Computed values

According to DFT-r2SCAN, Ni2AuAl5 in P2 has a mean distance from the Au site to its 12 nearest neighbours of 2.707 Å.

At the DFT-r2SCAN level, Nb8Ni3Au in C2/m shows a mean distance from the Au site to its 12 nearest neighbours of 2.808 Å.

At the DFT-PBEsol level, Ni3PtAu2Cu9 in Cm shows a mean distance from the Au site to its 12 nearest neighbours of 2.661 Å.

At the DFT-PBEsol level, Fe3Au5CoNi in Pm shows a mean distance from the Au site to its 12 nearest neighbours of 2.717 Å.

According to DFT-PBEsol, Fe3Au5 in P2/m (remark: not the ground state) has a mean distance from the Au site to its 12 nearest neighbours of 2.827 Å.

According to DFT-r2SCAN, PtAg2Au2 in Cm has a mean distance from the Au site to its 12 nearest neighbours of 2.881 Å.

According to DFT-r2SCAN, Fe3Au8 in C2/m has a mean distance from the Au site to its 12 nearest neighbours of 2.852 Å.